Q: What does DFT-LDA give for a neutral vacant Zn site (Vac(Zn)) (site 2 of 3) in ordered Cd0.625Zn0.375Se in Cm (32-atom supercell, elemental reference states) (remark: doubtful: it includes the strain energy of another functional's geometry)?
A: The formation energy is 3.24 eV.